monoclinic Ga₂Se₃S₂ in No. 8; DFT-HSE06 (remark: doubtful: the cell and its end members may not have kept one structure); mixing energy relative to Ga₂Se₅ and Ga₂S₅ in the I4/m structure: -40.48 meV/atom